vdW-DF-cx predicts that Ti5HfC3N3 (Cm) has a density of states within about 0.4 eV of the Fermi energy of 0.306 states/eV per atom. r2SCAN gives Ge2Sn5C5 (P3m1) (at 1 GPa) a density of states within about 0.4 eV of the Fermi energy of 0.259 states/eV per atom. PBEsol predicts that Ta6ZrC7 (R-3m) (biaxial ε_∥ = +0.75%, (0001) plane) has a density of states within about 0.4 eV of the Fermi energy of 0.298 states/eV per atom, a ΔE vs. the undeformed cell of 2.442 meV per atom and a mean in-plane stress (negative in compression) of 4.635 GPa. optB86b-vdW gives GeSi9C2 (P3m1) (+2.25% biaxial strain in the (0001) plane, other dimensions held) a density of states within about 0.4 eV of the Fermi energy of 0.078 states/eV per atom. rSCAN gives Sn2Si5 (Imma) (fixed Ge2Si5 cell) a density of states within about 0.4 eV of the Fermi energy of 0.104 states/eV per atom. PBE gives VNb3O8 (C222) a density of states within about 0.4 eV of the Fermi energy of 0.287 states/eV per atom, a spin polarisation near the Fermi level of -18.67 % and a largest atomic spin magnetic moment of 1.245 Bohr magnetons. PBEsol gives TaNbN2 (P3m1) (+2% uniaxial strain along [11-20]) a density of states within about 0.4 eV of the Fermi energy of 0.198 states/eV per atom, a ΔE vs. the undeformed cell of 6.870 meV per atom and a uniaxial normal stress (compression negative) of 10.45 GPa. PBEsol gives Mg3Mn4O7 (Immm) a density of states within about 0.4 eV of the Fermi energy of 0.278 states/eV per atom, a spin polarisation near the Fermi level of 13.57 % and a largest atomic spin magnetic moment of 4.226 Bohr magnetons.